1. IGZO (InGaZnO₄) (P2/m, no. 10), N–vacancy defect pair (N_{O}–V_{Zn}), chemically ordered alloy: DFT-HSE06 (remark: the host may rearrange around N_O–v_Zn(+5); N_O–v_Zn(+5) may not be converged; N_O–v_Zn can rearrange into a lower defect) metastable transition level above valence band (+5/+4) 1.07 eV, metastable transition level below conduction band (+5/+4) 1.91 eV
2. β-silicon nitride (P6₃/m, no. 176), Ge–O defect pair (Ge_{Si}–O_{N}): DFT-r2SCAN metastable transition level above valence band (+1/0) 2.53 eV, metastable transition level above valence band (0/-1) 2.04 eV